As2 Ge1 O1 Si1 (space group Cc, #9) by PBEsol => lowest q = 0 optical phonon frequency ν_opt (minus sign if imaginary) 61.45 cm⁻¹
ZrCo3B2 (space group P6/mmm), +2% uniaxial strain along [11-20] by PBE => lowest q = 0 optical phonon frequency ν_opt (minus sign if imaginary) 143.7 cm⁻¹
Mo1 S2 Se2 W1 (space group P3m1, #156) by GFN1-xTB (tight binding) => lowest q = 0 optical phonon frequency ν_opt (minus sign if imaginary) 13.73 cm⁻¹
wurtzite magnesium oxide, +1.6% uniaxial strain parallel to [0001] by PBEsol => lowest q = 0 optical phonon frequency ν_opt (minus sign if imaginary) 182.6 cm⁻¹
cupric oxide (space group P42/mmc, #131), biaxial ε∥ = +0.75%, (001) plane by PBE => lowest q = 0 optical phonon frequency ν_opt (minus sign if imaginary) 174.0 cm⁻¹
rutile titanium dioxide, +3.6% biaxial strain parallel to (001), zero out-of-plane strain by PBEsol => lowest q = 0 optical phonon frequency ν_opt (minus sign if imaginary) -168.4 cm⁻¹, mean high-frequency relative permittivity 7.835, direction-averaged n(0) 2.799; vs lab value: unstrained TiO2 (rutile, P42/mnm): electronic permittivity 7.37 (weighted mean over directions), refractive index 2.616 (at 589 nm, lower of two principal indices)
TaNbN2 (tantalum niobium nitride) (space group P-6m2, #187) by PBEsol => lowest q = 0 optical phonon frequency ν_opt (minus sign if imaginary) 149.6 cm⁻¹
Cd2 Hg1 S2 Se1 (space group P3m1, #156), biaxial ε∥ = -0.8%, (0001) plane by r²SCAN => lowest q = 0 optical phonon frequency ν_opt (minus sign if imaginary) 22.34 cm⁻¹
LaCu2InO4 (space group C2/m), +2% biaxial strain in the (001) plane, other dimensions held by SevenNet-0 (machine-learned potential) => lowest q = 0 optical phonon frequency ν_opt (minus sign if imaginary) 77.46 cm⁻¹
MgZnSiO4 (space group I212121) by MACE-MPA-0 (machine-learned potential) => lowest q = 0 optical phonon frequency ν_opt (minus sign if imaginary) 91.15 cm⁻¹
CoNiAl2 (space group P4/mmm) by PBE => lowest q = 0 optical phonon frequency ν_opt (minus sign if imaginary) 185.7 cm⁻¹
HfZrN (hafnium zirconium nitride) (space group Cmmm, #65), +2% uniaxial strain parallel to [010] by r²SCAN => lowest q = 0 optical phonon frequency ν_opt (minus sign if imaginary) 20.16 cm⁻¹
gray tin (tin), +1.6% uniaxial strain parallel to [001] by PBEsol => lowest q = 0 optical phonon frequency ν_opt (minus sign if imaginary) 181.3 cm⁻¹
TlNbO4 (thallium niobium oxide) (space group Cmmm, #65) by MACE-MPA-0 (machine-learned potential) => lowest q = 0 optical phonon frequency ν_opt (minus sign if imaginary) -132.4 cm⁻¹
zinc blende indium phosphide (space group F-43m, #216), biaxial ε∥ = +1.5%, (001) plane by PBEsol => lowest q = 0 optical phonon frequency ν_opt (minus sign if imaginary) 290.9 cm⁻¹
HfNiGe (hafnium nickel germanide) (space group F-43m, #216) by PBEsol => lowest q = 0 optical phonon frequency ν_opt (minus sign if imaginary) 199.8 cm⁻¹
LuGa2AlS6 (lutetium gallium aluminum sulfide) (space group R3, #146) by PET-MAD-S 1.6 (machine-learned potential) => lowest q = 0 optical phonon frequency ν_opt (minus sign if imaginary) 70.96 cm⁻¹
4H-silicon carbide (space group P63mc, #186), under +2.4% shear between [11-20] and [1-100] by PBEsol => lowest q = 0 optical phonon frequency ν_opt (minus sign if imaginary) 186.5 cm⁻¹, mean high-frequency relative permittivity 7.216, direction-averaged n(0) 2.686; vs lab value: unstrained SiC (4H, P63mc): electronic permittivity 6.56 (in the basal plane), refractive index 2.7 (298 K)
Hg2PBr, sheet by PET-OMAD-S (machine-learned potential) => lowest q = 0 optical phonon frequency ν_opt (minus sign if imaginary) 22.50 cm⁻¹
MgZnO2 (space group P4/mmm), +2% uniaxial strain along [100], other dimensions held by rigid-ion Morse (force field) => lowest q = 0 optical phonon frequency ν_opt (minus sign if imaginary) 189.0 cm⁻¹
Cd4HgS5 (space group Imm2), +1% biaxial strain in the (001) plane by Stillinger-Weber (force field) => lowest q = 0 optical phonon frequency ν_opt (minus sign if imaginary) 66.14 cm⁻¹
Al3Nb3C4 (aluminum niobium carbide) (space group P3m1, #156) by MACE-MPA-0 (machine-learned potential) => lowest q = 0 optical phonon frequency ν_opt (minus sign if imaginary) -86.04 cm⁻¹
Ge1 Si1 (space group Fmmm, #69) by PBEsol => lowest q = 0 optical phonon frequency ν_opt (minus sign if imaginary) 100.2 cm⁻¹
Al1 As1 Ga1 Sb1 (space group R3m, #160), biaxial ε∥ = -2%, (10-10) plane by PET-MAD-S 1.6 (machine-learned potential) => lowest q = 0 optical phonon frequency ν_opt (minus sign if imaginary) 55.23 cm⁻¹
double perovskite BYNO by PBE => lowest q = 0 optical phonon frequency ν_opt (minus sign if imaginary) -87.82 cm⁻¹, mean high-frequency relative permittivity 4.801, direction-averaged n(0) 2.191, Δn (ne − no) 0.000
Pb2HfRuO6 (space group C2/m) by SevenNet-0 (machine-learned potential) => lowest q = 0 optical phonon frequency ν_opt (minus sign if imaginary) 22.71 cm⁻¹
Pb4 S1 Se2 Te1 (space group Pmm2, #25) by MACE-MPA-0 (machine-learned potential) => lowest q = 0 optical phonon frequency ν_opt (minus sign if imaginary) -65.47 cm⁻¹
Ga3AlAs3Sb (space group Pm) by PET-OMat-S (machine-learned potential) => lowest q = 0 optical phonon frequency ν_opt (minus sign if imaginary) 46.36 cm⁻¹
Ag-In compound Ag3In (space group Pm-3m, #221), using the Cd3In cell parameters by PBEsol => lowest q = 0 optical phonon frequency ν_opt (minus sign if imaginary) 38.22 cm⁻¹
YGa2AlAs4 (space group Pm) by MACE-MPA-0 (machine-learned potential) => lowest q = 0 optical phonon frequency ν_opt (minus sign if imaginary) 14.15 cm⁻¹
CuIn2SbS2 (space group I-4m2) by PBEsol => lowest q = 0 optical phonon frequency ν_opt (minus sign if imaginary) 32.03 cm⁻¹
NaPtGe3 (sodium platinum germanide) (space group I4mm, #107) by PET-OMat-S (machine-learned potential) => lowest q = 0 optical phonon frequency ν_opt (minus sign if imaginary) 71.89 cm⁻¹